DFT results

Task: estimate the r2SCAN+D3(BJ)-ATM result for bismuth on the selenium site (site 1 of 2) in orthorhombic Ga₂SeS (Pmn2₁) (1 of 8 replaced) (remark: doubtful: it includes the strain energy of another functional's geometry).
Answer: substitutional energy 2.52 eV

Q: What does vdW-DF-C09 give for a (100) slab of monoclinic Sn₂Pd₂La (C2/m) (8.4 Å thick)?
A: The electron work function is 3.88 eV.

Task: estimate the hybrid DFT (HSE06) result for magnesium on the palladium site in FeSi-type AlPd (1 of 16 replaced) (remark: doubtful).
Answer: substitutional energy 1.75 eV

Task: estimate the DFT (PBEsol) result for Ni5Ag3 (Cmmm).
Answer: N(E) within ~0.4 eV of E_F 1.468 states/eV per atom, electron spin polarization in an energy window around E_F -45.42 %, maximum spin magnetic moment on a single atom 0.481 Bohr magnetons, magnetocrystalline anisotropy energy (positive for an easy axis) 0.023 meV atom⁻¹, MAE per unit volume (positive for easy-axis anisotropy) 0.291 MJ/m³ and m_L (most magnetic element) 0.051 Bohr magnetons

Task: estimate the GW (G0W0@r2SCAN) result for a neutral Se vacancy (site 3 of 5) in Cd3Zn3SSe5 (P3m1) (36-atom cell).
Answer: calculated E_gap (HOMO-LUMO) 1.933 eV

Q: What does hybrid DFT (HSE06) give for a (100) slab of orthorhombic BiCuS₂ (Fdd2) (3.8 Å thick)?
A: The valence band maximum below the vacuum level is 4.93 eV.

Task: estimate the DFT (r2SCAN) result for trigonal Mo₂NbTaP₄ (P3m1).
Answer: lattice parameter along the a axis 3.276 angstrom and length of lattice vector c 26.05 angstrom

Task: estimate the BLYP result for a (112̄0) slab of trigonal Ta₂BaO₆ (P3̄1m) (8.0 Å thick).
Answer: electron affinity χ 2.91 eV

Q: What does DFT (PBEsol) give for lead on the strontium site in tetragonal SnSr₂O₄ (P4₂/ncm) (1 of 8 replaced)?
A: The substitutional energy is 3.93 eV.

Q: What does PET-OMat-S (machine-learned potential) give for the (110) surface of SrScAgSSe2 (Cmcm) (3.8 Å film)?
A: The γ_surf is 0.53 J/m^2.

Q: What does DFT (PBEsol) give for a (100) slab of tetragonal Zn₂AuMg (I4/mmm) (10.1 Å thick)?
A: The N(E) within ~0.2 eV of E_F is 0.345 states/eV per atom.

Q: What does vdW-DF3-opt1 give for a (010) slab of monoclinic SnCsFBr₂ (P2₁/m) (8.7 Å thick) (remark: doubtful: it includes the strain energy of another functional's geometry)?
A: The γ_surf is 0.27 J/m^2.

Q: What does DFT (PBEsol) give for rhombohedral NiRhBa₂ (R3m)?
A: The volume per atom is 32.6 Å³ per atom.

Task: estimate the DFT (r2SCAN) result for a (010) slab of monoclinic Al₄Cu₅Co (C2/m) (7.9 Å thick).
Answer: average nearest-neighbor distance ⟨d_NN⟩ 2.440 angstrom, film thickness measured between the outermost atomic centers 6.221 angstrom and shortest nearest-neighbor distance 2.384 angstrom

Task: estimate the PET-OMat-S (machine-learned potential) result for a (100) slab of orthorhombic Cu₅Co₂ (Immm) (4.9 Å thick).
Answer: γ_surf 1.84 J/m^2

Task: estimate the vdW-DF-cx result for a (101̄1) slab of hexagonal Ni₆HfGe₆ (P6/mmm) (3.8 Å thick) (remark: doubtful: it includes the strain energy of another functional's geometry).
Answer: γ_surf 1.77 J/m^2

Task: estimate the DFT (r2SCAN) result for monoclinic Sn₄AuPd₂ (C2/m).
Answer: heat of formation -0.29 eV per atom

Q: What does DFT (PBEsol) give for a (100) slab of monoclinic Sn₅SSe₄ (C2/m) (12.1 Å thick) (remark: doubtful: the cells may differ in a second way, such as a distortion that only some of them made, so their differences needn't come from the stated change)?
A: The calculated band-gap energy is 0.61 eV.

Task: estimate the LAK result for Ta2Se3Te (P-6m2).
Answer: N(E) within ~0.4 eV of E_F 0.674 states/eV per atom

Q: What does DFT (r2SCAN) give for a neutral nitrogen-on-zinc antisite defect in tetragonal ZnMn₆GeN₂ (P4/mmm) (40-atom host supercell, chemical potentials taken from the elemental phases) (remark: doubtful: the cell's symmetry or starting geometry may have kept it from a lower structure)?
A: The E_form is 4.08 eV.

Task: estimate the DFT (PBEsol) result for a (001) slab of monoclinic Ti₂CoSe₄ (C2/m) (10.7 Å thick).
Answer: magnetic moment per atom 0.07 μB/atom

Task: estimate the PET-MAD-S 1.6 (machine-learned potential) result for monoclinic Zn₆Au₂Pd (C2/m).
Answer: shear modulus (VRH average) 24.34 GPa, Young's modulus E in the Hill approximation 67.50 GPa, ν (Hill average) 0.387, longitudinal wave velocity of the polycrystalline aggregate 3.441 km/s, v_t (polycrystal) 1.478 km/s and Debye temperature derived from elastic moduli 202.6 K

Task: estimate the vdW-DF-cx result for a neutral missing oxygen atom (3-fold site) in orthorhombic VBiO₄ (Pnna) (calculated in a cell of 48 atoms) (remark: doubtful).
Answer: calculated max. energy gap near E_F 1.304 eV

Task: estimate the MS-PBEl result for Pt substituting for Au (site 3 of 3) in Ba2AgAu4Sb3 (C222) (1 in 12) (remark: doubtful: it includes the strain energy of another functional's geometry).
Answer: substitutional energy -0.35 eV